Relaxed structures from a DFT study of the reaction La-O + HBr → La-Br + H-O of one molecule with one La-O bond in amorphous La2Si2O7

They can include metastable forms, forms that only their symmetry keeps from distorting, and reference structures, such as a clean host or a free molecule. Many lattices were held, and may come from another functional. Learned potentials proposed many of the starting structures, and made any amorphous part.

A cell of the film after the gas was taken out (20 La, 70 O and 20 Si atoms), relaxed in r2SCAN+rVV10:
110
Lattice="11.8146 0.2902 0.0813 0.3112 12.132 0.1225 0.0809 0.1179 11.0929" pbc="T T T"
La 9.058 1.006 0.199
O 7.031 2.532 0.156
Si 0.38 2.605 0.17
O 6.655 8.079 0.227
O 4.033 8.458 0.202
Si 5.24 7.345 0.532
O 10.637 8.767 0.622
O 11.063 11.352 0.649
O 11.068 2.022 1.008
Si 3.631 9.883 1.012
La 3.341 3.197 1.076
O 0.933 3.8 1.103
O 4.992 10.687 1.311
O 7.989 11.523 1.448
La 0.388 6.07 1.458
Si 6.942 3.113 1.71
O 7.401 4.674 1.776
La 0.938 12.023 1.97
O 5.154 7.135 2.149
O 5.443 2.715 2.155
O 3.159 5.293 2.215
O 2.913 9.44 2.429
O 8.022 2.206 2.523
La 9.845 10.114 2.513
La 5.786 0.24 2.634
O 2.765 1.258 2.599
O 8.336 7.956 2.757
O 0.348 9.85 2.903
Si 4.21 6.147 3.06
O 10.567 5.861 3.232
O 1.188 7.366 3.152
Si 1.577 8.902 3.312
O 10.408 12.269 3.333
O 6.738 10.077 3.575
O 5.314 5.187 3.855
La 7.83 5.772 3.873
Si 7.562 8.758 3.937
Si 2.711 0.539 4.065
O 3.676 7.119 4.219
O 4.319 11.688 4.308
O 1.599 11.912 4.303
La 9.148 1.499 4.522
La 4.629 9.283 4.536
O 6.786 0.614 4.675
O 6.634 7.728 4.739
Si 10.823 5.778 4.827
O 2.089 9.13 4.847
O 8.905 9.296 4.846
O 4.729 3.119 5.296
O 0.45 4.975 5.308
O 2.692 1.57 5.354
Si 5.229 4.656 5.407
O 9.516 4.95 5.375
O 10.769 7.364 5.445
O 6.781 4.656 5.875
La 2.094 6.81 5.907
Si 9.681 8.438 6.008
Si 6.432 0.563 6.245
Si 3.881 2.169 6.275
O 4.212 5.424 6.389
La 0.952 10.582 6.367
O 10.812 12.3 6.704
O 4.956 1.034 6.767
O 7.764 1.274 6.847
O 10.414 2.722 6.832
O 8.557 7.53 6.764
O 4.669 9.305 6.862
O 6.739 11.12 6.941
O 10.371 9.465 7.022
La 0.764 3.563 7.235
O 1.315 8.382 7.383
La 8.436 3.975 7.491
O 3.18 2.774 7.592
Si 10.856 1.377 7.659
Si 5.742 10.046 7.771
O 0.619 1.244 7.886
O 2.468 11.074 7.941
La 9.065 11.359 8.035
O 1.351 5.639 8.122
O 10.56 5.237 8.219
Si 7.842 7.634 8.226
O 6.96 9.032 8.312
O 7.121 6.224 8.552
La 4.978 5.026 8.697
O 6.469 3.144 8.754
O 3.5 6.915 8.759
La 11.33 7.696 8.822
O 9.927 1.065 8.948
La 2.858 0.667 9.117
La 2.704 9.167 9.148
O 5.116 10.692 9.115
Si 2.297 6.017 9.418
O 8.981 7.805 9.352
O 11.873 9.964 9.533
O 7.064 0.611 9.703
Si 10.476 4.727 9.761
Si 6.278 2.029 9.925
O 11.694 3.633 9.919
O 8.998 4.112 9.942
O 2.956 4.69 10.06
O 9.339 10.621 10.187
O 4.709 1.895 10.34
O 1.401 7.01 10.349
O 10.622 5.959 10.806
Si 10.849 10.193 10.751
O 1.724 1.739 10.95
O 5.429 6.046 10.879
La 6.934 10.48 10.853
La 8.114 6.248 11.027
O 2.668 10.804 11.172

A cell of the film with the gas or its products, at a minimum along the reaction's path (1 Br, 1 H, 20 La, 70 O and 20 Si atoms), relaxed in r2SCAN+rVV10:
112
Lattice="11.6534 -0.298 -0.0912 -0.302 11.5676 0.1782 -0.0929 0.1776 11.7196" pbc="T T T"
O 10.576 2.682 0.047
La 6.481 5.519 0.291
O 4.836 3.313 0.353
O 1.411 2.318 0.51
La 8.207 2.037 0.807
Si 0.334 3.474 0.786
La 9.157 8.756 0.767
O 10.577 6.014 1.146
O 9.833 11.111 1.235
La 3.132 7.393 1.361
O 3.625 11.466 1.375
O 5.457 8.096 1.457
O 6.116 1.404 1.824
Si 5.382 2.835 1.782
O 6.64 3.871 2.057
O 3.929 5.437 2.29
O 7.488 6.647 2.262
O 2.382 9.444 2.338
O 0.203 3.88 2.384
O 7.657 9.266 2.502
Si 9.971 0.02 2.609
Si 6.588 8.013 2.617
Si 10.868 6.472 2.684
O 11.004 1.284 2.815
O 9.195 3.231 2.796
O 10.407 8.024 2.766
Si 3.033 10.883 2.761
O 8.48 0.553 2.859
O 0.88 6.689 2.943
O 1.964 0.122 2.984
O 4.349 2.95 3.054
Si 10.689 2.848 3.2
H 1.555 7.122 3.546
Si 4.08 4.538 3.607
La 7.783 4.859 3.828
O 10.287 5.549 3.846
O 10.191 10.497 3.841
La 0.578 9.668 3.936
O 4.072 10.981 3.978
La 6.413 0.573 4.079
O 6.308 7.99 4.223
La 1.872 1.834 4.437
Br 3.182 7.717 4.432
O 2.716 4.248 4.499
O 5.291 4.966 4.603
La 8.677 8.9 4.728
O 11.179 2.923 4.754
La 0.759 5.222 5.294
O 7.149 2.419 5.535
O 10.914 8.29 5.553
O 8.193 6.699 5.698
O 8.035 11.031 5.7
O 3.584 1.639 5.768
O 1.042 11.024 5.836
O 8.752 4.263 6.155
La 5.717 7.015 6.355
O 5.655 10.934 6.371
La 9.603 1.397 6.53
Si 9.008 5.774 6.735
O 10.641 5.992 6.705
O 0.677 1.543 6.848
Si 7.383 3.444 6.786
O 1.259 7.291 6.8
Si 11.364 7.481 6.846
La 4.067 3.666 6.896
O 3.564 6.058 6.87
La 3.444 11.055 6.931
Si 7.093 10.57 6.97
O 6.275 4.564 7.06
O 1.574 3.921 7.156
O 3.548 8.708 7.185
Si 0.298 11.435 7.245
O 7.348 8.997 7.296
Si 2.775 7.341 7.436
O 10.376 10.958 7.387
Si 0.676 2.82 7.927
O 10.774 2.945 7.934
O 7.93 -0.023 8.015
O 8.053 2.704 8.033
O 11.094 8.171 8.235
O 8.562 5.995 8.253
O 1.31 10.934 8.401
O 4.58 1.894 8.475
O 5.293 7.101 8.871
O 4.844 10.792 9.013
O 2.62 7.124 9.078
La 8.919 8.253 9.177
O 3.883 4.739 9.306
Si 5.102 0.723 9.43
O 1.154 2.3 9.371
La 9.393 4.051 9.629
Si 4.03 6.317 9.561
Si 7.918 0.179 9.662
La 0.966 9.19 10.047
O 6.554 0.971 10.164
O 9.125 1.101 10.188
O 10.544 6.163 10.271
O 7.594 10.238 10.449
La 5.533 8.928 10.482
O 3.917 0.711 10.574
La 3.033 3.041 10.645
O 10.457 9.498 10.659
La 11.369 0.553 10.918
O 7.599 7.623 11.038
O 4.249 6.68 11.136
O 7.805 4.082 11.213
O 3.366 9.597 11.273
O 1.344 11.164 11.472
Si -0.155 6.42 11.64
O 0.725 5.015 11.727
Si 2.936 11.108 11.694
O 0.942 7.594 11.778

A cell of the film after the reaction (1 Br, 1 H, 20 La, 70 O and 20 Si atoms), relaxed in r2SCAN+rVV10:
112
Lattice="11.6534 -0.298 -0.0912 -0.302 11.5676 0.1782 -0.0929 0.1776 11.7196" pbc="T T T"
O 10.603 2.69 -0.027
O 0.997 4.721 0.067
La 6.516 5.543 0.307
O 4.836 3.369 0.372
O 1.395 2.152 0.45
Si 0.373 3.347 0.737
La 8.247 2.018 0.795
La 9.23 8.852 0.832
O 10.103 -0.194 1.01
O 10.581 5.768 0.995
O 3.851 -0.045 1.203
La 3.103 7.391 1.426
O 5.442 8.107 1.462
O 6.124 1.415 1.77
Si 5.42 2.861 1.773
O 6.692 3.874 2.061
O 3.923 5.414 2.3
O 7.461 6.647 2.306
O 0.28 3.675 2.359
O 2.403 9.462 2.354
H 1.099 5.315 2.503
Si 10.948 6.302 2.499
O 10.772 7.9 2.487
O 7.651 9.255 2.503
Si 9.935 0.031 2.621
Si 6.57 8.022 2.622
O 9.273 3.198 2.798
O 0.949 6.25 2.767
Si 3.005 10.918 2.779
O 8.441 0.549 2.887
O 1.927 0.121 3.032
O 4.435 2.954 3.09
O 10.964 1.193 3.19
Si 10.741 2.829 3.288
Si 4.111 4.54 3.627
O 10.104 10.276 3.576
La 7.858 4.857 3.825
O 10.273 5.589 3.754
La 0.59 9.622 3.94
O 4.059 11.025 3.981
La 6.358 0.669 4.068
O 6.254 8.045 4.223
Br 3.012 7.641 4.443
La 1.854 1.851 4.487
O 2.74 4.228 4.503
O 5.295 5.027 4.625
O 11.279 3.095 4.793
La 8.584 8.952 4.784
La 0.911 5.392 5.364
O 7.149 2.523 5.479
O 10.839 8.348 5.56
O 8.165 6.735 5.7
O 8.01 11.108 5.695
O 3.586 1.649 5.813
O 1.001 11.017 5.857
O 8.752 4.319 6.197
La 5.64 7.034 6.305
O 5.623 11.063 6.375
La 9.589 1.457 6.51
O 10.634 6.051 6.695
O 0.685 1.555 6.844
Si 7.364 3.498 6.772
Si 8.997 5.841 6.755
La 4.052 3.682 6.936
O 3.442 6.071 6.871
O 1.22 7.472 6.912
Si 11.291 7.565 6.874
La 3.413 11.055 6.936
Si 7.051 10.651 6.956
O 6.25 4.599 7.086
O 1.563 3.95 7.167
O 3.631 8.704 7.152
O 7.296 9.066 7.229
Si 0.266 11.448 7.258
O 10.337 11.021 7.401
Si 2.767 7.406 7.469
Si 0.679 2.834 7.924
O 7.899 0.014 8.021
O 8.016 2.703 7.994
O 10.766 2.906 7.97
O 8.556 6.078 8.272
O 10.952 8.244 8.255
O 1.248 10.922 8.43
O 4.523 1.946 8.534
O 5.314 7.143 8.894
O 4.787 10.816 9.026
O 2.656 7.208 9.113
La 8.792 8.368 9.171
O 3.877 4.795 9.312
O 1.193 2.311 9.351
Si 5.03 0.741 9.456
La 9.353 4.053 9.601
Si 4.053 6.367 9.59
Si 7.855 0.231 9.661
O 10.789 5.93 10.11
La 0.91 9.141 10.067
O 6.486 1.003 10.175
O 9.061 1.155 10.178
O 7.539 10.292 10.452
O 3.827 0.715 10.579
La 5.494 8.968 10.572
La 3.038 3.089 10.656
O 10.405 9.528 10.666
La 11.352 0.55 10.767
O 7.668 7.69 11.107
O 7.804 4.093 11.224
O 4.27 6.711 11.168
O 3.335 9.612 11.309
O 1.267 11.097 11.487
Si -0.051 6.258 11.561
Si 2.86 11.115 11.717
O 0.957 7.504 11.762
